Calculated properties

compound & system & method & shortest adsorbate–surface Si–N distance (Si of the adsorbate, N of the surface) [Å] & shortest adsorbate–surface O–Ti distance (O of the adsorbate, Ti of the surface) [Å] & Δd_max(Si–O)/d_0 upon adsorption [%] & Q_Bader(adsorbate) [e] \\
\hline
bare (100) face of TiN & butyltrihydroxysilane adsorbed, 1.16 nm² supercell & r2SCAN+rVV10 & 1.77 & 2.15 & 12 & 0.00 \\